First-principles data

- normal In-O bond near the amorphous SiO₂/amorphous InGaZnO₄ interface (model 2), 0.4 Å into the amorphous SiO2 from interface 1, total charge 0, reaction: In-O + NH3 → In-NH2 + H-O: DFT-r2SCAN (remark: one path at one site in one model; the bonds that change differ from those named; may include a change elsewhere in the stack; not checked against measurements) EIS − E(site⁰) − E(NH₃, gas) -0.58 eV, ETS relative to neutral site + NH₃(g) 2.56 eV, formation energy of the final state from the neutral site and gas-phase NH₃ 2.17 eV